Calculated properties

Compound	Case	Theory	Remark	Energy of the heaped or upright form less the flat-lying form [eV]
Pt_3 on clean α-Al2O3(0001)	unreacted on the surface	r2SCAN+rVV10	this method missed its lab check; the flat form isn't level	0.42
2-atom Ru cluster on TiN(111), with a full layer of O in the places of the next N, and H on one O in three	unreacted on the surface	RPBE	the same calculation in r2SCAN+rVV10 missed its lab check; rests on an intact structure that is metastable against reacting with the surface; an idealized termination	0.04
Ir_5/ML-MoTe2 (ML = monolayer)	unreacted on the surface	r2SCAN+rVV10	this method missed its lab check; the flat form isn't level	-1.29
Ta_4 on bare Si(100)-p(2×2) with tilted (buckled) dimers	unreacted on the surface	rev-vdW-DF2	the same calculation in r2SCAN+rVV10 missed its lab check; an atom lies within the surface; may include a change of the surface itself; the flat form isn't level	1.47
adsorbed cobalt cluster of 2 atoms on clean MgO(100)	unreacted on the surface	HSE06+D3(BJ)//r2SCAN+rVV10	the same calculation in r2SCAN+rVV10 missed its lab check	0.07
a 5-atom Al cluster on bare monoclinic HfO2(-111)	unreacted with the surface	DFT-PBEsol	the same calculation in r2SCAN+rVV10 missed its lab check; the flat form isn't level	-0.47
a 3-atom Au cluster on θ-TaN(0001), with a full layer of NH in the places of the next N	unreacted with the surface	r2SCAN+rVV10	this method missed its lab check; the program warned about an electronic state; the slab's magnetism may be an artefact; an idealized termination	0.57
2-atom Cu nanocluster on a bare rutile TiO2(110) support	unreacted on the surface	rev-vdW-DF2	the same calculation in r2SCAN+rVV10 missed its lab check; the heaped form may be barely stable, or a saddle; depends on the slab's thickness	1.02
In cluster with 4 atoms on Cu(100)	unreacted on the surface	DFT-PBEsol	the same calculation in r2SCAN+rVV10 missed its lab check	0.80
In cluster with 6 atoms on Ru(0001)	unreacted on the surface	r2SCAN+rVV10	this method missed its lab check; a larger cell may hold a lower, longer shape; the heaped form may be barely stable, or a saddle	1.38
adsorbed rhodium cluster of 6 atoms on graphene	unreacted on the surface	rev-vdW-DF2	the same calculation in r2SCAN+rVV10 missed its lab check	-0.90
a 4-atom Cu cluster on bare ZrN(100)	unreacted with the surface	DFT-PBEsol	the same calculation in r2SCAN+rVV10 missed its lab check; the flat form isn't level	0.89
adsorbed molybdenum cluster of 4 atoms on clean TaC(100)	unreacted on the surface	DFT-PBEsol	the same calculation in r2SCAN+rVV10 missed its lab check	3.12
Sb cluster (n = 5) deposited on α-cristobalite SiO2(101) with 4.9 Q³ (single) silanols per nm²	unreacted on the surface	rev-vdW-DF2	the same calculation in r2SCAN+rVV10 missed its lab check; the flat form isn't level	-0.89
cluster of 2 Pt atoms on freestanding single-layer MoS2 with one S vacancy per 16 top-layer S sites	unreacted on the surface	rev-vdW-DF2	the same calculation in r2SCAN+rVV10 missed its lab check; only one of the forms has an atom in the vacancy; a much lower form may have been missed; the flat form isn't level	3.21
cluster of 2 titanium atoms on an octahedrally coordinated (1T) HfS2 monolayer	unreacted on the surface	r2SCAN+rVV10	this method missed its lab check; its magnetic state differs between methods	2.57
a 2-atom Co cluster on monolayer WSe2	unreacted with the surface	HSE06+D3(BJ)//r2SCAN+rVV10	the same calculation in r2SCAN+rVV10 missed its lab check; an atom lies within the surface; rests on an intact structure that is metastable against reacting with the surface; the flat form isn't level	-0.42
adsorbed ruthenium cluster of 4 atoms on clean IrO2(110)	unreacted on the surface	r2SCAN+rVV10	this method missed its lab check; the thin slab distorts	1.44
adsorbed titanium cluster of 3 atoms on clean TiC(100)	unreacted on the surface	r2SCAN+rVV10	this method missed its lab check	2.40
Rh cluster with 5 atoms on Ta(110)	unreacted on the surface	DFT-PBEsol	the same calculation in r2SCAN+rVV10 missed its lab check	3.21
In cluster with 3 atoms on Al(111)	unreacted on the surface	DFT-PBEsol	the same calculation in r2SCAN+rVV10 missed its lab check	0.84
Mo_4 on clean α-MoO3(010)	unreacted on the surface	HSE06+D3(BJ)//r2SCAN+rVV10	the same calculation in r2SCAN+rVV10 missed its lab check; an atom lies within the surface; a larger cell may hold a lower, longer shape; the program warned about an electronic state; the flat form isn't level	-1.10
Bi cluster with 3 atoms on Mo(110)	unreacted on the surface	RPBE	the same calculation in r2SCAN+rVV10 missed its lab check	2.77
a 4-atom Bi cluster on monolayer h-BN	unreacted with the surface	DFT-PBEsol	the same calculation in r2SCAN+rVV10 missed its lab check	-1.87